First-principles data

We ran r2SCAN on an O atom (bonded to 1 In, 2 Ga and 1 Zn at 1.86 to 2.23 Å) in a-InGaZnO4 model prepared by cooling at 3 K/ps (defect-free, melt-quenched sample 7) (remark: such values missed their lab check; a learned potential made the glass; the sign means little, as η is near 1) and found that its ¹⁷O C_Q is 3.14 MHz and its asymmetry parameter of the nuclear quadrupole interaction is 0.95. We ran LAK on r²SCAN geometries on an O atom (bonded to 3 In and 1 Ga; 2.97 Å from the defect) at an O vacancy (charge 0; the missing O was bonded to 1 In and 2 Ga; nearest metals Ga at 1.4 Å, Ga at 1.6 Å, In at 2.6 Å, In at 3.8 Å and In at 3.9 Å) in non-crystalline In-Ga oxide of metal composition In:Ga = 1:1 (remark: such values missed their lab check; a learned potential made the glass) and found that its ¹⁷O C_Q is 2.13 MHz. When an O atom (bonded to 4 In; 3.17 Å from the defect) at an O vacancy (charge +2; the missing O was bonded to 3 In; nearest metals In at 2.1 Å, In at 2.3 Å, In at 2.5 Å, In at 2.9 Å and In at 3.4 Å) in amorphous In-Ga-Zn oxide (In:Ga:Zn = 10:1:1) is calculated with HSE06 on r²SCAN geometries (remark: such values missed their lab check; a learned potential made the glass), the ¹⁷O C_Q is 3.79 MHz. We ran LAK on r²SCAN geometries on an O atom (bonded to 3 In and 1 Zn; 3.58 Å from the defect) at interstitial H (charge -1; as a hydroxyl; nearest metals In at 2.6 Å, In at 2.8 Å, Zn at 2.8 Å, In at 2.9 Å and Zn at 3.0 Å) in a-InGaZnO (In:Ga:Zn = 4:2:3) (remark: such values missed their lab check; a learned potential made the glass; it may ionize in a larger cell; metals trap two of the electrons, and in HSE06 such forms are almost never as stable as charge +1) and found that its ¹⁷O C_Q is 0.93 MHz.